First-principles data

At the DFT (r2SCAN) level, BaSrZn5 (space group Pnma) shows an average Bader charge of Ba of 1.10 e, an average Bader charge of Sr of 1.29 e and an average Bader charge of Zn of -0.48 e. According to DFT (r2SCAN), Sr2Pd4CuSn3 (space group P-4m2) has an average Bader charge of Sr of 1.43 e, an average Bader charge of Pd of -0.83 e, an average Bader charge of Cu of -0.04 e and an average Bader charge of Sn of 0.17 e.